DFT results

| compound | symmetry | case | functional | remark | result |
|---|---|---|---|---|---|
| bare ruthenium(0001) | - | reaction [C2H3O2]* + Ru(chd)(CO)3 → [C2H3O2]Ru(chd)(CO)2* + CO (Ru(chd)(CO)3 = tricarbonyl(1,3-cyclohexadiene)ruthenium) at a full inhibitor layer of acetic acid (bound by AcOH → C2H3O2* + ½ H2; 7.6 per nm²), lateral cell area: 1.57 nm² | rev-vdW-DF2//r²SCAN+rVV10 | not checked against measurements | E(adsorbed products) − E(separated reactants) 1.41 eV; overall reaction energy, separated reactants to separated products 1.54 eV |
| one Pd atom on free-standing graphene with a single C vacancy whose 3 rim atoms are replaced by N | - | - | RPBE on r²SCAN+rVV10 geometries | not checked against measurements | through-plane migration barrier across the sheet from the landing site 2.93 eV |
| monolayer of WS2 | - | recoil ejection of S from the surface, kick 25° from the outward normal at a random open azimuth to the S atom, which has 3 S-W bonds to the surface and is outermost, 1.39 nm² cell at 0 K | r²SCAN molecular dynamics | not checked against measurements; from the kinematics of one elastic head-on hit from behind, so not a sputtering threshold | minimum He projectile energy E_min for the threshold recoil 16.3 eV; minimum Ne projectile energy E_min for the threshold recoil 6.79 eV; minimum Ar projectile energy E_min for the threshold recoil 6.52 eV; minimum Kr projectile energy E_min for the threshold recoil 8.05 eV; minimum Xe projectile energy E_min for the threshold recoil 10.2 eV; min. e-beam energy for threshold recoil 86.8 keV |
| adlayer of RhCp on Rh(211) | - | simulation cell of 1.78 nm² in the surface plane | rev-vdW-DF2 | not checked against measurements; lies above a mixture of thinner and denser layers in rev-vdW-DF2 | mean energy of formation per adsorbate from Rh(s), CH₄(g) and H₂(g) at 3.9 per nm² 4.72 eV |
| NCO⁻ formation from SiCl₂(NCO) by gas-phase DEA with loss of neutral SiCl₂ | - | - | PBE0-D3(BJ)//ωB97X-D3(BJ) | not checked against measurements | thermodynamic threshold energy at 0 K -0.11 eV |
| a-SiO₂ surface at a coverage of 4.1 OH/nm² | - | band of the bend of OH bonded to Si (mixed with the Si-O stretch of OH bonded to Si; motion of the slab's own bonds; the higher in wavenumber of 2 such; one mode per cell) at the reacting site before the step O-H* + SiHCl3 → O-SiHCl2* + HCl, lateral cell size 1.5 nm² | rev-vdW-DF2 | not checked against measurements; one small patch, and a learned potential made the glass; less sure, as it couples to atoms that were held | out-of-plane IR intensity per cell 87 km/mol |
| Al(111) with In on 1/4 of the lattice sites of the first layer | - | - | DFT (PBEsol) | the added element's arrangement is assumed | E_vac − E_F 4.1 eV |
| amorphous Si₃₆N₂₂C₂₈H₅₄ (SiCN:H, [H] = 39 at.%) | - | one triplet O2 molecule | transition-state theory on r²SCAN+rVV10 | not checked against measurements; the glass is a bond-switching model; the search can miss sites where the gas takes an electron or reacts; uncertain by an order of magnitude or more; a real film may be far more permeable | log10 of the permeability coefficient in mol/(m·s·Pa) at infinite dilution and 25 °C, median over 5 simulation cells -19.4; log10 of the permeability coefficient in mol/(m·s·Pa) at infinite dilution and 200 °C, median over 5 simulation cells -17.7; log10 of the permeability coefficient in mol/(m·s·Pa) at infinite dilution and 400 °C, median over 5 simulation cells -16.8 |
| amorphous In-Ga-Zn oxide (In:Ga:Zn = 1:1:4) | - | Zn atom (bonded to 5 O; 3.38 Å from the defect) at interstitial H (charge -1; as H on metal; nearest metals Zn at 1.7 Å, In at 1.8 Å, Zn at 2.6 Å, Ga at 3.2 Å and Zn at 3.2 Å) | r2SCAN meta-GGA | not checked against measurements; a learned potential made the glass; usually not the lowest form at this charge; without the cell's charged background, about 0.2 eV higher per unit of positive charge; with the core hole its sign may differ | initial-state zinc 1s core-electron binding energy minus its mean value in the film without defects -0.46 eV; initial-state zinc 1s core-electron binding energy minus that of the same atom without the defect -0.40 eV |
| otherwise H-covered Si(110) | - | reaction Si4H10(g) → Si2H5* + Si2H5* (dissociative adsorption) at two bonded surface atoms (bare Si and bare Si), 1.25 nm² cell | transition-state theory on r²SCAN+rVV10 | this method missed its lab check on barriers; a lower path may exist; crowded by its periodic images | log10 of the rate coefficient in s⁻¹ for crossing the barrier out of the adsorbed state at 400 °C 9.2; log10 of the rate coefficient in s⁻¹ for crossing the barrier out of the adsorbed state at 600 °C 10.0; log10 of the rate coefficient in s⁻¹ for crossing the barrier out of the adsorbed state at 800 °C 10.5; log10 of the rate coefficient in s⁻¹ for crossing the barrier out of the adsorbed state at 1000 °C 10.9 |
| the gas-phase reaction Ga(NMe2)3 + NH3 → Ga(NH2)(NMe2)2 + HNMe2 | - | - | ωB97M-V//PBE0-D3(BJ) | not checked against measurements; the barrier from the reactants' complex may be much higher | apparent enthalpy barrier of the single step at 298 K, relative to infinitely separated reactants 1.6 kJ mol⁻¹; one-step free-energy barrier at T = 298 K and p = 1 bar, measured from the isolated reactants 46 kJ mol⁻¹; one-step free-energy barrier at T = 500 K and p = 1 bar, measured from the isolated reactants 76 kJ mol⁻¹; one-step free-energy barrier at T = 700 K and p = 1 bar, measured from the isolated reactants 106 kJ mol⁻¹ |
| clean Si(001)-2x1, Ge top layer | - | reaction Ge2H6(g) → GeH3* + GeH3* (dissociative adsorption; the two halves go to facing atoms of two dimer rows) at whichever two nearby dimer atoms give the lowest path (bare Ge and bare Ge), 2.36 nm² slab cell | transition-state theory on rev-vdW-DF2//r²SCAN+rVV10 | r2SCAN+rVV10 missed its lab check on barriers | log10 of the rate coefficient in s⁻¹ for crossing the barrier out of the adsorbed state at 800 °C 9.2; log10 of the rate coefficient in s⁻¹ for crossing the barrier out of the adsorbed state at 1000 °C 9.7 |
| dissociation of gaseous CuCl(CO) into CuCl and CO | - | - | r²SCAN-D4//ωB97X-D3(BJ) | not checked against measurements | ΔE_diss(0 K) 2.26 eV |
| tetragonal SrTiO3 | I4/mcm | vacancy of O next to a vacancy of Ti, charge -1, spin 1/2, on the O site with 4 Sr and 2 Ti at a mean 2.49 Å, about C1 symmetry, nucleus: Ti with 6 O at 1.84 to 2.03 Å, 2.0 Å from the atom with the most spin | r²SCAN on HSE06 geometries | this charge is never the stable one; some of the distortion may be the host's own | ⁴⁷Ti quadrupolar coupling constant -18.2 MHz; net spin within the atom's Voronoi cell -0.034 electrons |
| ZnInGaO4 | R3m | As on Zn's site, ordered model, charge +3 | HSE06 hybrid DFT | its small supercell probably lowers the symmetry | As self-force constant along the softest principal axis 40.4 eV/Å²; on-site IFC of As (intermediate axis) 50.8 eV/Å²; As self-force constant along the stiffest principal axis 51.0 eV/Å² |
| Y atom occupying the N lattice site of a freestanding h-BN single layer | - | - | r²SCAN+rVV10 | the conduction band edge is a weakly bound state; such values missed their lab check | (+2/+1) double donor level below the conduction band 6.19 eV |